Cu2ZnSiSe4 (space group I-42m) by HSE06 hybrid DFT -> calculated least direct gap 1.57 eV [observed: Cu2ZnSiSe4 (wurtz-stannite, Pmn21): smallest direct gap 2.35 eV (300 K)]
TlSbSe₂ (space group R3̄m) by HSE06 hybrid DFT -> calculated least direct gap 0.08 eV [observed: TlSbSe2 (monoclinic, P21): band gap 0.82 eV (single crystal)]
KVOF₄ (space group P2₁/c) by HSE06 hybrid DFT -> calculated least direct gap 5.39 eV
PtS-type PtO by HSE06 hybrid DFT -> calculated least direct gap 1.09 eV, density 13.76 g/cm³, energy above competing phases 10 meV/atom [observed: density 14.1 g/cm³ (tetragonal, 298 K)]
LiAl(TeO₃)₂ (space group P2₁) by HSE06 hybrid DFT -> calculated least direct gap 5.46 eV
MgBe₂Cl₆ (space group C2) by HSE06 hybrid DFT -> calculated least direct gap 7.23 eV
LiSr₄N₂F₃ (space group C2/m) by HSE06 hybrid DFT -> calculated least direct gap 2.56 eV
Pb₂PaO₄Cl (space group P4/mmm) by HSE06 hybrid DFT -> calculated least direct gap 3.43 eV
LiY₃SiSe₇ (space group P6₃) by HSE06 hybrid DFT -> calculated least direct gap 2.90 eV
Al₂SnS₄ (space group I422) by HSE06 hybrid DFT -> calculated least direct gap 2.68 eV
LiSnP (space group P3m1) by r2SCAN meta-GGA -> calculated least direct gap 2.00 eV
SrAl₄O₇ (space group C2/c) by HSE06 hybrid DFT -> calculated least direct gap 5.59 eV [observed: SrAl4O7 (C2/c): optical gap 5.11 eV (powder, doped with 15% Dy3+, combustion synthesis, UV absorption)]
Rb₂PbGeBr₆ (space group Pc) by HSE06 hybrid DFT -> calculated least direct gap 2.86 eV
cubic perovskite SrThO₃ by HSE06 hybrid DFT -> calculated least direct gap 3.41 eV, density 6.55 g/cm³, energy above competing phases 324 meV/atom [observed: SrThO3 (perovskite): density 7.068 g/cm³ (from unit-cell volume)]
Sn₂TeI₂ (space group P3̄m1) by r2SCAN meta-GGA -> calculated least direct gap 1.15 eV
LaHg2I3 (space group Cmcm) by r2SCAN+rVV10 -> calculated least direct gap 0.19 eV